- Ba3As4 (Fdd2), (101) surface, ending in 2 As over 3 Ba, from the bulk band edges: r2SCAN+rVV10 ionization energy 3.7 eV
- Dion–Jacobson layered perovskite CsBa2Ta3O10, Ta vacancy, site 1d at 0.5 0.5 0.5, in the growth that favours it most: r2SCAN with HSE06 band edges formation energy with Fermi level at valence band top (charge -1) 8.79 eV, formation energy with Fermi level at valence band top (charge -2) 10.19 eV, formation energy with Fermi level at valence band top (charge -3) 12.03 eV, formation energy with Fermi level at valence band top (charge -4) 12.91 eV, formation energy with Fermi level at valence band top (charge -5) 14.51 eV
- HgCd2Se3 (Cc), F on the Se site, site 4a at 0.37 0.42 0.12: r2SCAN+rVV10 with HSE06 band edges transition level above valence band (+1/0) 0.93 eV, transition level below conduction band (+1/0) 0.01 eV
- (010)-oriented Cu2CdGeSe3S surface (Cm), top layer CuSe, then CuSe, from the bulk band edges: r2SCAN meta-GGA ionization energy 5.6 eV
- Hf3O3N2 (Cmcm), Al on the Hf site, site 4c at 0 0.19 0.25: r2SCAN with HSE06 band edges (remark: further charges may be stable) emission width at 300 K (electron capture at charge 0) 0.60 eV
- Zr3Al2O (P4132), neutral O vacancy, O-rich: r2SCAN meta-GGA formation energy 6.3 eV
- CsCl-type CsI, Schottky pair: RPA+ on HSE06's orbitals (remark: not checked against measurements) formation energy (far apart and fully charged) 1.42 eV
- Pt0.05W0.95Se2 (P63/mmc), configurationally random alloy: r2SCAN+rVV10 mean nearest neighbour distances (W–Se) 2.53 Å, mean nearest neighbour distances (Pt–Se) 2.66 Å
- YRuO4 (P21/c), (10-1) surface, ending in Y over RuO: r2SCAN meta-GGA moment within spheres of topmost atoms (Ru) 0.41 μB
- BeCdSn2As4 (I-4), Sn on the Cd site: DD-RSH-CAM (remark: further charges may be stable) transition level above valence band (+2/+1) 0.84 eV, transition level below conduction band (+2/+1) 0.02 eV, transition level above valence band (+1/0) 0.86 eV, transition level below conduction band (+1/0) 0.00 eV
- YMg4Cu (Cmmm), pair of Mg_Y and Y_Mg antisite defects, charge: 0: r2SCAN meta-GGA energy to exchange two nearby atoms 0.95 eV
- Sn4Se3S (Pm): r2SCAN+rVV10 energy above hull 3 meV/atom, cohesive energy 3.62 eV/atom, density 5.81 g/cm³, formation energy with spin-orbit coupling -0.476 eV/atom
- HfZrO4 (Pc), Sr–Ti defect pair (Sr_{Hf}–Ti_{Hf}), an ordered alloy: HSE06 hybrid DFT net spin moment (charge -2) 0 μB, net spin moment (charge -3) 1 μB, net spin moment (charge -4) 2 μB
- petedunnite (CaZnSi2O6), P on the Si site: HSE06 hybrid DFT transition level above valence band (+1/-1) 4.72 eV, transition level below conduction band (+1/-1) 1.45 eV
- beta-Si3N4 (P63/m), interstitial O: r2SCAN with HSE06 band edges unpaired electrons (charge +1) 1, unpaired electrons (charge 0) 0.00, unpaired electrons (charge -1) 1, unpaired electrons (charge -2) 0.00
- (0001)-oriented Zr6FeZn2 surface (P-62m), top layer Zr3Fe, then Zr3Zn2: r2SCAN meta-GGA work function 3.2 eV
- Hf7ZrO16 (P-1), (001) surface, ending in 2 O over HfZr, from the bulk band edges: r2SCAN meta-GGA ionization energy 6.9 eV
- (100)-oriented orthorhombic KH2PO4 surface, top layer O, then HO, from the bulk band edges: r2SCAN meta-GGA ionization energy 7.8 eV
- ZrNbO4 (I41md): r2SCAN meta-GGA net magnetic moment 0.2 μB/atom
- rock-salt SrO (Fm-3m), Sr migration by the interstitial mechanism, charge: 2, path: the easiest: r2SCAN on a learned potential's paths migration barrier 0.47 eV
- NdBi2O4I (P4/mmm), I on the O site, in the growth that favours it most: r2SCAN with HSE06 band edges formation energy with Fermi level at valence band top (charge +1) 2.93 eV, formation energy with Fermi level at valence band top (charge 0) 4.97 eV
- SnGe2Si (I-42d), (001) surface, ending in 2 Ge over SnSi and, on the other side, ending in SnSi over 2 Ge: r2SCAN meta-GGA mean surface energy 1.00 J/m², empty surface states below conduction bottom 0.77 eV, mean tensile surface stress averaged over directions 0.9 N/m
- 4H-SiC, interstitial Zn (Zn_{i}) diffusion, charge state 0: r2SCAN meta-GGA (remark: this method missed its lab check) migration barrier (within the (0 0 1) plane) 0.77 eV
- Cu6Zn3As4S12 (R3), Zn vacancy, in the growth that favours it most: r2SCAN with HSE06 band edges (remark: further charges may be stable) formation energy with Fermi level in mid gap -0.13 eV
- TiSi2O6 (C2/c), hole self-trapping: r2SCAN meta-GGA trapping energy 0.72 eV, level above valence band 2.20 eV, distortion energy 1.48 eV, hopping barrier 0.22 eV
- Sr2DyNbO6 (P21/c), Sr on the Dy site: HSE06 hybrid DFT (remark: 4f levels left out) transition level above valence band (+1/-1) 0.89 eV, transition level below conduction band (+1/-1) 3.98 eV
- (101)-oriented scheelite LuVO4 surface, top layer Lu, then O: r2SCAN meta-GGA tensile surface stress averaged over directions -0.1 N/m
- K2SrP4O12 (I-4), Sr on K's site: r2SCAN with HSE06 band edges transition level above valence band (+1/-1) 5.67 eV, transition level below conduction band (+1/-1) 1.98 eV
- (01-12)-oriented BaAl2Sb2O7 surface (R32), top layer SbO, then O: r2SCAN meta-GGA surface energy 0.9 J/m2
- SnSiSe3 (P21/c), interstitial Si, in the growth that favours it most: r2SCAN+rVV10 with HSE06 band edges (remark: further charges may be stable) formation energy with Fermi level in mid gap 1.89 eV
- 3R-MoS2, interstitial Mo: r2SCAN+rVV10 with HSE06 band edges (remark: further charges may be stable) unpaired electrons (charge +2) 0.00, unpaired electrons (charge +1) 1, unpaired electrons (charge 0) 0.00
- Ag2AlBS4 (I-4), (110) surface, ending in S over AgAl, from the bulk band edges: HSE06 hybrid DFT electron affinity 3.3 eV